{"formula": "yttrium-doped zinc blende AlN, 25 at.% on the cation sublattice", "case": "cell and ions relaxed to zero stress, single Al36Y12N48 SQS cell", "xc": "GGA-PBEsol", "remark": "not checked against measurements", "relative energy with respect to the wurtzite phase [meV per formula unit]": 110.2}
{"formula": "O-doped zinc-blende AlN with 12.5% anion substitution and compensating cation vacancies on 4.17% of cation sites", "case": "no external stress, supercell composition Al46N42O6", "xc": "LDA", "remark": "not checked against measurements", "relative energy with respect to the wurtzite phase [meV per formula unit]": 48.5}
{"formula": "h-BN-like ZnO with 4.17% Sr substitution on the cation sublattice, layers constrained to be planar", "case": "cell and ions relaxed to zero stress, single Zn46Sr2O48 SQS cell", "xc": "HSE06 on r2SCAN+rVV10 geometries", "remark": "not checked against measurements", "relative energy with respect to the wurtzite phase [meV per formula unit]": 137.6}
{"formula": "indium-doped zinc blende Al0.83Sc0.17N, 16.7 at.% on the cation sublattice", "case": "cell and ions relaxed to zero stress, single Al32Sc8In8N48 SQS cell", "xc": "HSE06 on r2SCAN+rVV10 geometries", "remark": "not checked against measurements", "relative energy with respect to the wurtzite phase [meV per formula unit]": 65.1}
{"formula": "zinc blende AlN with In on 25% of the cation sites", "case": "stress-free, one quasi-random Al36In12N48 cell", "xc": "r²SCAN", "remark": "not checked against measurements", "relative energy with respect to the wurtzite phase [meV per formula unit]": 35.0}
{"formula": "zinc blende GaN with Si on 12.5% of the cation sites and compensating vacancies on 4.17% of the cation sites", "case": "stress-free, one quasi-random Ga40Si6N48 cell", "xc": "HSE06 on r2SCAN+rVV10 geometries", "remark": "not checked against measurements", "relative energy with respect to the wurtzite phase [meV per formula unit]": 19.5}
{"formula": "Zn+Zr co-substituted rocksalt GaN (cation-site fractions: 16.7% Zn, 16.7% Zr)", "case": "cell and ions relaxed to zero stress, single Ga32Zn8Zr8N48 SQS cell", "xc": "HSE06 on r2SCAN+rVV10 geometries", "remark": "the same calculation in r2SCAN+rVV10 missed its lab check", "relative energy with respect to the wurtzite phase [meV per formula unit]": 577.5}
{"formula": "rock salt Al0.75Sc0.25N with Gd on 16.7% of the cation sites", "case": "stress-free, one quasi-random Al28Sc12Gd8N48 cell", "xc": "GGA-PBEsol", "remark": "the same calculation in r2SCAN+rVV10 missed its lab check", "relative energy with respect to the wurtzite phase [meV per formula unit]": 118.8}
{"formula": "halite-type Ga0.75Sc0.25N with lutetium replacing 16.7% of the host cations", "case": "cell and ions relaxed to zero stress, single Ga28Sc12Lu8N48 SQS cell", "xc": "HSE06 on r2SCAN+rVV10 geometries", "remark": "the same calculation in r2SCAN+rVV10 missed its lab check", "relative energy with respect to the wurtzite phase [meV per formula unit]": 332.0}
{"formula": "layered hexagonal (held flat) AlN with In on 41.7% of the cation sites", "case": "stress-free, one quasi-random Al28In20N48 cell", "xc": "r2SCAN+rVV10", "remark": "not checked against measurements", "relative energy with respect to the wurtzite phase [meV per formula unit]": 347.3}
{"formula": "h-BN-like GaN with 41.7% Gd substitution on the cation sublattice, layers constrained to be planar", "case": "cell and ions relaxed to zero stress, single Ga28Gd20N48 SQS cell", "xc": "r²SCAN", "remark": "not checked against measurements", "relative energy with respect to the wurtzite phase [meV per formula unit]": 202.7}
{"formula": "rock salt GaN with Be on 4.17% of the cation sites and O on 4.17% of the anion sites", "case": "stress-free, one quasi-random Ga46Be2N46O2 cell", "xc": "r2SCAN+rVV10", "remark": "this method missed its lab check", "relative energy with respect to the wurtzite phase [meV per formula unit]": 861.1}
{"formula": "layered hexagonal (held flat) AlN with Zn on 25% of the cation sites and Ta on 12.5% of the cation sites", "case": "stress-free, one quasi-random Al30Zn12Ta6N48 cell", "xc": "r2SCAN+rVV10", "remark": "not checked against measurements", "relative energy with respect to the wurtzite phase [meV per formula unit]": 161.6}
{"formula": "zinc blende AlN with Ca on 12.5% of the cation sites and Si on 12.5% of the cation sites", "case": "stress-free, one quasi-random Al36Ca6Si6N48 cell", "xc": "r²SCAN", "remark": "not checked against measurements", "relative energy with respect to the wurtzite phase [meV per formula unit]": 28.8}
{"formula": "layered hexagonal (held flat) AlN with Mg on 25% of the cation sites and Hf on 25% of the cation sites", "case": "stress-free, one quasi-random Al24Mg12Hf12N48 cell", "xc": "GGA-PBEsol", "remark": "not checked against measurements", "relative energy with respect to the wurtzite phase [meV per formula unit]": 5.4}
{"formula": "Mg-Ti co-doped h-BN-like GaN (12.5% Mg, 12.5% Ti of cation sites), constrained to be planar", "case": "cell and ions relaxed to zero stress, single Ga36Mg6Ti6N48 SQS cell", "xc": "r2SCAN+rVV10", "remark": "not checked against measurements", "relative energy with respect to the wurtzite phase [meV per formula unit]": 292.0}
{"formula": "lanthanum-doped zinc blende GaN, 25 at.% on the cation sublattice", "case": "cell and ions relaxed to zero stress, single Ga36La12N48 SQS cell", "xc": "GGA-PBEsol", "remark": "not checked against measurements; sensitive to the k-mesh or electronic state", "relative energy with respect to the wurtzite phase [meV per formula unit]": 68.7}
{"formula": "Mg+Zr co-substituted rocksalt GaN (cation-site fractions: 16.7% Mg, 16.7% Zr)", "case": "cell and ions relaxed to zero stress, single Ga32Mg8Zr8N48 SQS cell", "xc": "r²SCAN", "remark": "the same calculation in r2SCAN+rVV10 missed its lab check", "relative energy with respect to the wurtzite phase [meV per formula unit]": 456.8}
{"formula": "zinc blende Al0.67Sc0.33N with B on 4.17% of the cation sites", "case": "stress-free, one quasi-random Al30Sc16B2N48 cell", "xc": "HSE06 on r2SCAN+rVV10 geometries", "remark": "not checked against measurements", "relative energy with respect to the wurtzite phase [meV per formula unit]": 113.6}
{"formula": "h-BN-like GaN with 4.17% Sc substitution on the cation sublattice, layers constrained to be planar", "case": "cell and ions relaxed to zero stress, single Ga46Sc2N48 SQS cell", "xc": "GGA-PBEsol", "remark": "not checked against measurements", "relative energy with respect to the wurtzite phase [meV per formula unit]": 428.9}
{"formula": "Al0.67Sc0.33N:Mg,O (layered hexagonal, planarity enforced, Mg = 4.17% of cations, O = 4.17% of anions)", "case": "cell and ions relaxed to zero stress, single Al30Sc16Mg2N46O2 SQS cell", "xc": "r2SCAN+rVV10", "remark": "not checked against measurements", "relative energy with respect to the wurtzite phase [meV per formula unit]": 63.9}
{"formula": "h-BN-like Al0.83Sc0.17N with 2.08% In substitution on the cation sublattice, layers constrained to be planar", "case": "cell and ions relaxed to zero stress, single Al39Sc8InN48 SQS cell", "xc": "HSE06 on r2SCAN+rVV10 geometries", "remark": "not checked against measurements", "relative energy with respect to the wurtzite phase [meV per formula unit]": 155.8}
{"formula": "ZB GaN containing 16.7% zinc and 16.7% silicon (cation basis)", "case": "cell and ions relaxed to zero stress, single Ga32Zn8Si8N48 SQS cell", "xc": "r²SCAN", "remark": "not checked against measurements", "relative energy with respect to the wurtzite phase [meV per formula unit]": -15.8}
{"formula": "layered hexagonal AlN (layers constrained to be planar) doped with 6.25% Be on the cation sublattice and charge-compensated by 2.08% vacancies on the N sublattice", "case": "cell and ions relaxed to zero stress, single Al45Be3N47 SQS cell", "xc": "r2SCAN+rVV10", "remark": "not checked against measurements", "relative energy with respect to the wurtzite phase [meV per formula unit]": 182.8}